Calculated properties

Crystal  Case  Theory  Remark  Result
dissociation of adsorbed CH$_2$C(O)CHC(CH$_2$)O into adsorbed CH$_2$C(O)CHC(CH)O and H on Mo(321)  -  r2SCAN+rVV10//rev-vdW-DF2  not checked against measurements  surface reaction energy ΔE, each adsorbate in its own cell -0.85 eV
bare Ru(0001)  reaction Ru(dmbd)(CO)3 → C9H9O3Ru* + H* (by C-H scission; Ru(dmbd)(CO)3 = tricarbonyl(2,3-dimethylbutadiene)ruthenium) at a full inhibitor layer of aniline (bound by aniline → C6H6N* + ½ H2; 1.9 per nm²), 1.57 nm² cell  optB88-vdW//r2SCAN+rVV10  not checked against measurements; other bonds change too  reaction energy from the separated reactants to the adsorbed products -2.13 eV
Cu(111) whose terrace holds 4.6 F atoms per nm²  etch step *CuF + *F → CuF2(g) (the Cu is an adatom, and takes F from the terrace), A = 0.88 nm² per surface cell  rev-vdW-DF2//r2SCAN+rVV10  not checked against measurements  reaction energy to the adsorbed products, before desorption -0.48 eV
reaction Al(Me-amd)I2* → Al(Me-amd)I* + I* on Al-terminated θ-CuAl2(001)  Me-amd: N,N'-dimethylacetamidinate  optB88-vdW//rev-vdW-DF2  this method puts whole depositions too far uphill  surface reaction energy ΔE, each adsorbate in its own cell -0.17 eV
Si(100)-(2×1), with one H on each dimer atom  reaction Si-H* + MoO2Cl2 → Si-(MoO2Cl2·H)*, 1.18 nm² cell  HSE06-D3(BJ)//r2SCAN+rVV10 with a ωB97M-V cluster correction  not checked against measurements  reaction energy from the separated reactants to the adsorbed products -0.77 eV
dissociation of adsorbed HCl into Cl* and H* on Rh(111) at a Cl precoverage of 7.0 nm⁻²  lateral cell area: 1.01 nm²  RPBE//rev-vdW-DF2  not checked against measurements  surface reaction energy ΔE, each adsorbate in its own cell 0.24 eV
α-cristobalite SiO$_2$(101) with a surface fluorine density of 4.9 nm⁻²  etch step (*O)2SiF2 + ClF3(g) → (*O)SiF3 + *OClF2 (ClF3 breaking the Si-O back bond; once the site has reacted with 1 HF), 1.63 nm² slab model  HSE06-D3(BJ)//r2SCAN+rVV10 with a CCSD(T) cluster correction  not checked against measurements; other bonds change too  relative energy of the product (separated reactants = 0) -0.22 eV
reaction (MeCp)* → cyclo[C(CH2)CHCHCHCH]* + H* on Ir(211)  -  RPBE//rev-vdW-DF2  not checked against measurements  surface reaction energy ΔE, each adsorbate in its own cell -0.28 eV
fluorinated monoclinic HfO2(-111), with 18.3 F per nm²  ligand transfer F* + AlCl(CH3)2 → CH3* + AlFCl(CH3), which hands CH3 to a top Hf atom (originally bonded to 5 F and 3 O; already with 1 CH3 in place of as many F), 1.31 nm² cell  RPBE//r2SCAN+rVV10  not checked against measurements; a surface atom is also pulled from its site; the product has a lower form; the starting surface has a lower form; the surface is metastable, as it has a lower form  energy of reaction between the separated reactants and the separated products -0.24 eV; energy of the desorbed gaseous product relative to its adsorbed state 0.77 eV
AlHBr(a) → AlBr(a) + H(a) on the Al-terminated (110) face of Al$_3$Ta  -  r2SCAN+rVV10//rev-vdW-DF2  this method puts whole depositions too far uphill; the surface itself rearranges  surface reaction energy ΔE, each adsorbate in its own cell 0.75 eV
elementary step TiHF$_3$(ads) + H(ads) → TiF$_3$(ads) + H$_2$(ads) on the Al-terminated (110) surface of Al$_3$Ti  -  r2SCAN+rVV10//rev-vdW-DF2  this method puts whole depositions too far uphill; may include the slab's own magnetism  surface reaction energy ΔE, each adsorbate in its own cell 0.75 eV
H-terminated Si(001)-(2×1) with one subsurface P atom directly below the reaction site  reaction GeH4(g) + H* → GeH3* + H2(g) (exchange with a surface group; the molecule's Ge atom gives one of its own H atoms to the leaving group, and takes the surface's) at a surface Si atom, lateral cell area of 2.36 nm²  r2SCAN+rVV10  not checked against measurements; other bonds change too; the product isn't quite the equation's  E(separated products) − E(separated reactants) 1.03 eV; reaction energy from separated reactants to adsorbed products, before desorption 1.01 eV; energy needed to release the adsorbed product into the gas phase 0.02 eV